Calculated properties

Within DFT-r2SCAN, Ti substituting for Si at the (110) twin boundary in MnP-type NiSi (substituting on the most compressed Si site, one solute atom per 0.68 nm²) (remark: not checked against measurements) is found to have a segregation energy from a substitutional site in bulk NiSi (negative if bound) of -0.95 eV.